Computed values

InGaZnO4 in a low-density amorphous state at 5.53 g/cm³, In atom (bonded to 4 O; to 5 O without the defect; 1.93 Å from the defect) at an O vacancy (charge 0; the missing O was bonded to 1 In, 1 Ga and 1 Zn; nearest metals Zn at 1.4 Å, Ga at 1.7 Å, In at 1.9 Å, Zn at 2.8 Å and Zn at 3.4 Å) by r2SCAN (remark: such values missed their lab check, which had only other elements; a learned potential made the glass) => ¹¹⁵In NMR quadrupolar coupling parameter C_Q -147 MHz, asymmetry parameter η of the electric field gradient tensor 0.77